When Li3AgB4C4 [P2/m] is calculated with AM05 (remark: doubtful: it includes the strain energy of another functional's geometry), the ΔEf is -0.1 eV per atom.
When YAg2InH8 [I-4] is calculated with PBEsol, the ΔEf is 0.0 eV per atom.